Crystal  Symmetry  Case  Theory  Remark  Result
TiN(001)/a-HfO2/TiN(001) stack  -  O atom (bonded to 2 Hf at 1.92 to 2.01 Å with an angle of 130°; 2.6 Å from the defect's centre; 4.2 Å into the amorphous HfO2 from the electrode's outer plane) at F on O's site (2.0 Å into the amorphous HfO2 from the electrode's outer plane) in a stack  r²SCAN ΔSCF  atoms' shifts narrowly missed their lab check; one small model of the interface; the stack has a lower, rebuilt form; the oxide's binding energies are probably too high  Fermi-level-referenced O 1s binding energy (calibrated with one measured line) 530.93 eV
6-atom Sb cluster on the clean buckled-dimer Ge(100)-p(2×2) surface  -  lowest flat-lying form  r²SCAN+rVV10  -  min. d(Sb–Sb), intracluster 2.85 angstrom; distance to the nearest surface Ge atom 2.65 angstrom; q_B(cluster) 0.24 e; net Hirshfeld spin moment of the cluster 0.0 Bohr magnetons; energy to detach the cluster from the support with its shape held frozen (positive if bound) 10.14 eV
bare amorphous InGaZnO4  -  etch step *In + *OH + HF(g) → *In-F + H2O(g) (HF turning OH into H2O, with its F going to In; once the site has reacted with 1 HF), 1.16 nm² cell  ωB97M-V//r²SCAN+rVV10  not checked against measurements; a higher saddle may lie on the way; one patch of a glass that a learned potential made  effective barrier including desorption, defined as the largest rise from any state to a later state 0.40 eV
m-hafnia  -  Sc incorporated on the Hf sublattice neighboring Li in an interstitial position (Sc_Hf–Li_i), charge 0, atom: O with 2 Hf at 2.05 to 2.12 Å, 1 Li at 2.09 Å and 1 Sc at 2.12 Å, 2.1 Å from the defect  PBEsol ΔSCF on r²SCAN geometries  such values missed their lab check  O 1s binding energy shift with respect to the corresponding site in the pristine bulk -0.22 eV; O 1s core-level shift with respect to the site-averaged pristine bulk value -0.46 eV
chlorinated α-Al2O3(0001) (terminal Cl density 5.1 nm⁻², bridging OH density 5.1 nm⁻²)  -  reaction O-H* + WF6 → O-WF5* + HF (first ligand exchange), 1.37 nm² cell  HSE06-D3(BJ)//r²SCAN+rVV10  not checked against measurements  final-state energy with the by-product desorbed, referenced to the isolated reactants (best site found) 1.41 eV
cubic La2O3  Ia-3  B on O's site, in the growth that favours it most, with chemical potentials relative to the elements of -0.77 eV for B and -6.12 eV for O  r²SCAN with HSE06 band edges  not checked against measurements  E_f(q = +4, E_F = E_VBM) -11.50 eV; E_f(q = +3, E_F = E_VBM) -8.29 eV; E_f(q = +2, E_F = E_VBM) -4.96 eV; E_f(q = +1, E_F = E_VBM) -0.89 eV; E_f(q = 0, E_F = E_VBM) 2.93 eV; E_f(q = -1, E_F = E_VBM) 7.09 eV
Q³ α-cristobalite SiO2(101) surface (4.9 SiOH nm⁻²)  -  band of the Si-O stretch of OH bonded to Si (mixed with the bend of OH bonded to Si; motion of the slab's own bonds; 6 modes per cell) at the reacting site before the step La-O-H* + HfCl4 → La-O-HfCl3* + HCl (earlier: LaCp3 binds at O-H and loses Cp as CpH, then H2O replaces the grafted group's Cp with OH, releasing CpH (twice)), 1.6 nm² cell  rev-vdW-DF2  other bonds also changed, which the equation doesn't show  average length of the bonds undergoing the stretching vibration 1.650 angstrom
short-circuited TaN(111)/Hf0.5Zr0.5O2(001)/TaN(111) capacitor with a polar Pca2_1 film and Ta-terminated electrodes  -  8 cation planes thick, ordered alloy, rock-salt TaN strained to fit the film, abrupt single-domain model, polarization counted from cubic fluorite, with 1/2 O removed and 1/2 F added for each outermost cation at its top interface, polarized toward the top interface  r²SCAN+rVV10  the same calculation in HSE06 missed its lab check; an electrode reconstructed  electron Schottky barrier height with polarization pointing away from the interface 0.85 eV; Schottky barrier for electrons Φ_Bn (P toward the contact) 1.58 eV; φ_Bp at the interface where P points from the electrode into the film 3.76 eV; hole injection barrier at the electrode to which the polarization points 3.04 eV
O vacancy with added S near the amorphous Al2O3/amorphous InGaZnO4 interface  -  5.1 Å into the amorphous Al2O3 from interface 1  hybrid DFT (HSE06)  one site in one model; a nearby site is lower; a lower state of another sort isn't counted; a lower structure may be missing; the passivant doesn't stay bonded at the defect; the defect moves or rebonds away from this site; an unsure charge correction; not checked against measurements  binding energy E_b referenced to an isolated S atom, positive for a bound state, for the Fermi level at the valence band maximum of amorphous InGaZnO4 7.58 eV
Mg in fcc Al at the Σ = 11 symmetric tilt boundary, GB plane (332), rotation axis [1-10]  -  substituting for Al 1.3 Å from the boundary plane, one solute atom per 1.12 nm²  DFT (r2SCAN)  this method missed its lab check  solute segregation energy, referenced to a substitutional site in bulk Al (negative values favour segregation) -0.09 eV
o-Hf0.5Zr0.5O2(100) on a-SiO2  -  Si atom (bonded to 3 O at 1.63 to 1.70 Å and 1 Si at 2.40 Å; 1.3 Å from the defect's centre; 0.7 Å into the amorphous SiO2 from the interface) at an O vacancy (charge 0; 1.9 Å into the amorphous SiO2 from the interface) in a stack  r²SCAN ΔSCF on HSE06 geometries  atoms' shifts narrowly missed their lab check; one small model of the interface; the alloy is an ordered stand-in; the frozen core made Si's shifts 12% too large in test molecules  defect-induced shift in the Si 2p binding energy of the same atom -0.53 eV
protonolysis reaction TaBr3F2(g) + HF(g) → TaBr2F3(g) + HBr(g)  -  -  ωB97X-D3(BJ)  -  Ta–Br bond distance (reacting bond, first reactant) 2.42 angstrom; Mayer bond order in reactant 1 of the Ta–Br bond involved in the reaction 1.19; Ta Hirshfeld charge (first reactant) 0.65 e; r(H-F) for the reacting bond of reactant 2 0.93 angstrom; Mayer's bond order for the reacting hydrogen-fluorine bond in the second-listed reactant 0.97
homogeneous gas reaction in which NbBr5 and SiH(CH3)3 swap ligands to yield NbHBr4 and SiBr(CH3)3  -  -  transition-state theory with Eckart tunneling on ωB97M-V//ωB97X-D3(BJ)  not checked against measurements  log10 of the high-pressure-limit rate constant (cm³ molecule⁻¹ s⁻¹) at 100 °C -20.1; log10 of the high-pressure-limit rate constant (cm³ molecule⁻¹ s⁻¹) at 200 °C -19.1; log10 of the high-pressure-limit rate constant (cm³ molecule⁻¹ s⁻¹) at 300 °C -18.4; log10 of the high-pressure-limit rate constant (cm³ molecule⁻¹ s⁻¹) at 400 °C -17.9
tetragonal BaTiO3(001) thin film (space group P4mm) with platinum (001) top and bottom electrodes shorted together  -  25 cation planes thick, ending in BaO, fcc Pt strained to fit the film, abrupt single-domain model  r²SCAN+rVV10  not checked against measurements  out-of-plane electric field E_z inside the film (negative if antiparallel to P) 1.0 MV/cm
tetragonal STO  I4/mcm, No. 140  Os incorporated on the Ti sublattice (Os_Ti), net spin 1 μB at charge +3 and 2 μB at charge +2  DD-r²SCAN  depends on the cell's size; may include a distortion of the host itself  (+2/+3) thermodynamic transition level above the valence band edge 1.16 eV; (+2/+3) thermodynamic transition level below the conduction band edge 2.60 eV
Re impurity at the (11-21) symmetric tilt boundary with [1-100] tilt axis in hexagonal close-packed Ru  -  substituting on the most open Ru site, one solute atom per 0.84 nm²  DFT (r2SCAN)  this method missed its lab check  solute segregation energy, referenced to a substitutional site in bulk Ru (negative values favour segregation) -0.03 eV
(2×1)-reconstructed Si(100) carrying one F on every dimer atom  -  etch step (*Si)SiF3 + Cl(g) → *Si• + SiClF3(g) (Cl• breaking the last Si-Si back bond; once the site has reacted with 2 F2), 1.18 nm² cell  transition-state theory on HSE06-D3(BJ)//r²SCAN+rVV10 with a CCSD(T) cluster correction  this method missed its lab check on barriers; a barrierless path may exist; its electronic state is in doubt; semilocal DFT tends to lower or remove radicals' barriers; without the halogen atom's spin-orbit coupling  log10(rate/s⁻¹) per free site, from the gas at 1 Torr and 25 °C -2.3; log10(rate/s⁻¹) per free site, from the gas at 1 Torr and 250 °C 0.5; log10(rate/s⁻¹) per free site, from the gas at 1 Torr and 600 °C 2.1
F-covered Si0.5Ge0.5(100) surface (2×1, 1 F on each dimer atom)  -  etch step F2(g) → F (on a further Ge and a further Ge) + F (on the site's own Ge), with the surface's Ge-Ge and Ge-F parted, and Ge-F formed (the first reaction of F2 near the Ge-Ge back bond of (*Ge)(*Si)GeF2; once the site has reacted with 1 F2), at a site with one Ge that starts bonded to F at 1.72, F at 1.78, Si at 2.40 and Ge at 2.43 Å, 1.22 nm² cell  HSE06-D3(BJ)//r²SCAN+rVV10  not checked against measurements; one random arrangement of the alloy  adsorption energy E_ads before reaction (negative = exothermic) -0.05 eV; reaction energy from separated reactants to product -5.18 eV
CH3* on Ir(111) with C5H5 preadsorbed at 1.9 nm⁻²  -  1.61 nm² cell  r²SCAN+rVV10//rev-vdW-DF2  the same calculation in rev-vdW-DF2 missed its lab check on clean surfaces; the layer has a lower arrangement that the search missed; the clean surface's cell may differ in width  ΔΔE_ads vs. clean surface (positive = weaker binding) 0.06 eV
amorphous In-Ga-Zn-O (In:Ga:Zn = 4:1:1)  -  In atom (with a share of the trapped electrons; neighbours O at 2.17, 2.19, 2.19 and 2.27 Å; nearest metal In at 2.99 Å; 1.89 Å from the defect) at an O vacancy with one H 2.9 Å away (charge -1; as H on metal; the missing O was bonded to 3 In and 1 Zn; the metals nearest to the vacant site are In at 1.9 Å, In at 2.1 Å, Zn at 2.2 Å, In at 2.2 Å and In at 3.6 Å)  HSE06 on r²SCAN geometries  such values missed their lab check, which had only other elements; a learned potential made the glass; it may ionize in a larger cell; metals trap two of the electrons, and in HSE06 such forms are almost never as stable as charge +1  C_Q (e²qQ/h) of ¹¹⁵In 246 MHz; η (EFG) 0.58
the reaction AlClI3* → AlI3* + Cl* on Al/Cu-terminated θ-CuAl2(101)  -  -  harmonic transition-state theory on RPBE//rev-vdW-DF2  the path may rise further; only an estimate, as no saddle converged; further bonds break past the saddle  log10(k_f/s⁻¹) at 200 °C 8.6; log10(k_f/s⁻¹) at 300 °C 9.3; log10(k_f/s⁻¹) at 400 °C 9.8; log10 of the reverse rate constant in s⁻¹ at 300 °C, per site at unit coverages 3.6
pristine Mo(110)  -  Co atom (bonded to 3 C and N, and to 3 Mo of the surface) of intact adsorbed Co(CO)3(NO), coverage 0.89 per nm²  r²SCAN ΔSCF on r²SCAN+rVV10 geometries  not checked against measurements; less sure for a transition metal in a compound  ΔBE(Co 2p3/2) vs. Co bonded to N and 3 C in Co(CO)3(NO)(g) (adsorbate-free surface work function added) -3.92 eV; initial-state part of the Co 2p3/2 shift (relative to Co bonded to N and 3 C in gaseous Co(CO)3(NO), after adding the adsorbate-free surface's work function) -0.95 eV; final-state (screening) part of the Co 2p3/2 shift (relative to Co bonded to N and 3 C in gaseous Co(CO)3(NO), after adding the adsorbate-free surface's work function) -2.97 eV
orthorhombic Hf0.5Zr0.5O2 between TiN(111) electrodes  -  O atom (bonded to 2 Zr at 1.99 to 2.15 Å and 1 Ti at 2.09 Å; 3.0 Å from the defect's centre; 1.9 Å into the orthorhombic Hf0.5Zr0.5O2 from the electrode's outer plane that the polarization points towards) at interstitial H (1.8 Å into the orthorhombic Hf0.5Zr0.5O2 from the electrode's outer plane that the polarization points towards) in a stack  r²SCAN ΔSCF  atoms' shifts narrowly missed their lab check; one small model of the interface; the stack's own moments are left out; the oxide's binding energies are probably too high  Fermi-level-referenced O 1s binding energy (calibrated with one measured line) 530.58 eV
single Zr adatom at a close-packed step of Au(100)  -  -  DFT-PBEsol  the same calculation in r2SCAN+rVV10 missed its lab check on barriers; the adatom is metastable, as it's lower once it enters or rearranges the surface  E_a for hopping along the step foot 0.461 eV
F-43m AlAs with [Ge_As] = 1.4×10²¹ cm⁻³ (6.25% of As sites)  -  periodic array of neutral dopants, at the undoped r2SCAN lattice, no spin-orbit coupling  TASK on r²SCAN geometries  the same calculation in HSE06 missed its lab check  Drude effective mass for an equal density of holes in the rigid bands of the undoped host 0.575 m_e; unscreened plasma energy E_p for an equal density of holes in the frozen band structure of the undoped crystal 1.81 eV
first transition state in the aqueous cleavage of the Si-O bond of SiF3-OSiH3 (a cluster model of SiO2) by NH2OH (by its O)  -  3 further explicit waters, etchant at 1 mol/L, associative path; at this point: Si-O forms  ωB97M-V/SMD//B3LYP-D4  -  Si-O WBO (bond to leaving group) 0.76; IAO charge on the central Si atom 2.07 e; IAO partial charge of the leaving oxygen atom -1.02 e; Wiberg bond index (WBI) for the incipient Si–O bond 0.23
restructured amorphous Si3N4 with fluorine and NH  -  one impact of a neutral 50 eV Ar atom, incident at 75° from the normal, on a line that passes 0.80 Å from H 0.7 Å above the top and 1.53 Å from N at the top, slab at 0 K, depths below the host's highest atom, negative above it  r²SCAN molecular dynamics  one trajectory, not a mean; a learned potential made the glass  ΔE_pot at 27.3 fs 6.01 eV; ΔE_pot at 31.9 fs 3.58 eV; ΔE_pot at 41.2 fs 3.88 eV; ΔE_pot at 54.8 fs 13.04 eV; ΔE_pot at 67.2 fs 6.47 eV; ΔE_pot at 78.4 fs 7.68 eV
gas-phase oxidative addition Rh(MeC(NMe)2)(CO) + SiH2Cl2 → Rh(MeC(NMe)2)(SiH2Cl)Cl(CO)  -  Me-amd: N,N'-dimethylacetamidinate  ωB97X-D3(BJ)  -  Hirshfeld atomic charge q(Rh) in the product 0.33 e
CdPt2Ca2  Immm, No. 71  -  LAK  not checked against measurements  Fermi surface area (both spin channels included) 20.8 Å⁻²; Fermi velocity averaged over the Fermi surface 7.75 ×10⁵ m/s; N(E_F) 0.396 states/(eV atom)
O vacancy with extra N near the Si(001)/SiO2 interface, model 3  -  1.8 Å into the amorphous SiO2 from interface 1  hybrid DFT (HSE06)  one site in one model; includes a wider rearrangement of the stack; its depth differs with its charge; not checked against measurements  dissociation energy to release a free N atom with the Fermi level at the VBM of Si (positive if bound) 7.02 eV; binding energy relative to an isolated N atom with the Fermi level at the Si conduction band minimum (positive = bound) 6.58 eV
amorphous In-Ga oxide (In:Ga = 3:1)  -  O atom (of a hydroxyl; neighbours Ga at 1.97 Å (which has 4 O), In at 2.34 Å (5 O), In at 2.64 Å (6 O); H at 0.986 Å; 0.99 Å from the defect) at an O vacancy holding two H (charge +2; as one H on metal and a hydroxyl; the missing O was bonded to 2 In and 2 Ga; nearest metals Ga at 1.8 Å, In at 2.4 Å, Ga at 2.4 Å, In at 2.4 Å and Ga at 3.4 Å)  DFT (r2SCAN)  not checked against measurements; a learned potential made the glass; without the cell's charged background, about 0.2 eV higher per unit of positive charge; with the core hole its sign may differ  O 1s binding energy shift without final-state effects, relative to the O average in the defect-free film 1.34 eV; ΔE_B(O 1s, initial state) with respect to the same site in the defect-free cell 1.38 eV
SF6 adsorbed on bare In0.5Ga0.5As(110)  -  coverage 0.69 per nm², reacted: split into SF3 (unbound), F (on In), F (on As) and F (on Ga), 3 S-F bonds opened  ωB97M-V//r²SCAN+rVV10  the same calculation in r2SCAN+rVV10 missed its lab check; the alloy is an ordered stand-in; other products may be lower  reactive adsorption energy relative to the gas-phase molecule (negative = exothermic) -2.58 eV